Computed values

1. ilmenite-type MnTiO3(0001) surface, on: anion, u: Ti 4: r2SCAN+U with 4 eV on Ti adsorption energy of H on an anion 0.34 eV
2. triclinic GeV2O6(01-1) surface [#2]: r2SCAN+U adsorption energy of H on an anion -0.76 eV
3. monoclinic BaV3O8(10-1) surface [#11]: DFT (r2SCAN) adsorption energy of H on an anion -0.18 eV
4. orthorhombic NaV2O4(100) surface [#59], on: anion: r2SCAN+U adsorption energy of H on an anion -0.36 eV
5. dolomite-type BaTi(BO3)2 [R-3], (10-14) surface: DFT (r2SCAN) adsorption energy of H on an anion 0.47 eV
6. monoclinic LaWO4(010) surface [#13], on: anion: r2SCAN+U adsorption energy of H on an anion -0.13 eV
7. orthorhombic MgCrVO4(110) surface [#74]: r2SCAN+U adsorption energy of H on an anion -0.32 eV
8. Mn2In2O7 [Fd-3m], (211) surface: DFT (r2SCAN) adsorption energy of H on an anion -2.56 eV
9. pyrochlore Y2Mn2O7(211) surface: r2SCAN+U adsorption energy of H on an anion -2.69 eV
10. Ba4TiRu3O12 [R-3m], (01-12) surface: DFT (r2SCAN) adsorption energy of H on an anion -0.69 eV
11. cubic Sn6SiO8(110) surface [#216]: DFT (r2SCAN) adsorption energy of H on an anion -0.57 eV
12. trigonal Ti2SnO6(10-11) surface [#162]: DFT (r2SCAN) adsorption energy of H on an anion -0.03 eV
13. YCrO3 [Pnma], (121) surface: DFT (r2SCAN) adsorption energy of H on an anion -0.57 eV
14. Sr2PbO4-type Cd2SnO4(010) surface: DFT (r2SCAN) adsorption energy of H on an anion -0.49 eV
15. Lu2Ru2O7 [Fd-3m], (110) surface: DFT (r2SCAN) adsorption energy of H on an anion -1.17 eV
16. orthorhombic V2O3(111) surface [#73]: r2SCAN+U adsorption energy of H on an anion -0.27 eV